ωB97M-V//r²SCAN+rVV10 run on clean GaAs(001)-c(4×4)β, strained by +3.0% in its plane, neutral In atom on Ga's site, lateral cell area of 1.35 nm² (remark: r2SCAN+rVV10 missed its lab check) finished: segregation energy from the ninth to the third atomic layer (negative if favourable) = -0.27 eV, ΔE_seg, 9th → 5th atomic layer (< 0 if favourable) = -0.06 eV, segregation energy, atomic layer 9 → atomic layer 7 (negative values favor segregation) = -0.06 eV